DFT results

Calculations on the (C_O + Ta_Hf) complex in monoclinic HfO2 (charge state -1, at the O site coordinated by 4 Hf at 2.14–2.25 Å) with r²SCAN (remark: such values missed their lab check, which had only other elements; the frozen core may make Hf's shifts 10 to 20% too large) yield an initial-state Hf 4f binding-energy shift from the perfect crystal (one atom 2.6 Å from the defect's centre) of -0.67 eV, an initial-state Hf 4f binding-energy shift from the perfect crystal (one atom 2.7 Å from the defect's centre) of -0.64 eV and an initial-state Hf 4f binding-energy shift from the perfect crystal (one atom 3.0 Å from the defect's centre) of -0.54 eV.